With r²SCAN, we obtain for CaPb₃ [#221] an enthalpy of formation of -0.41 eV/atom. Calculations on RaCuCmO₂(BO₃) [#100] with r²SCAN yield an electron mass m* in the basal (ab) plane of 0.68 m₀ and a conduction-band effective mass along c of 48 m₀.